O₄Sn₃Zn in Amm2, Cd_Zn center (site 1 of 2), 1 out of 4 by MACE-MPA-0+D3(BJ) (machine-learned potential) -> substitution energy 0.19 eV
InGaAlP3 in Cc by r2SCAN+D3(BJ) -> formation enthalpy -0.53 eV atom⁻¹